r2SCAN+rVV10 gives a single Fe adatom at a close-packed step of Ni(100) an energy at the step's foot relative to the terrace of -0.372 eV.
DFT-PBEsol predicts that magnesium and tungsten co-doped tetragonal-phase HfO<sub>2</sub> (P42/nmc), at 6.25% and 6.25% of cation sites, respectively (fully relaxed Hf<sub>28</sub>Mg<sub>2</sub>W<sub>2</sub>O<sub>64</sub> supercell, one special quasi-random structure) (remark: the same calculation in r2SCAN+rVV10 missed its lab check; the tetragonal cell is distorted, and is tetragonal only on average) has an energy relative to the polar Pca21 phase of 38.5 meV per formula unit.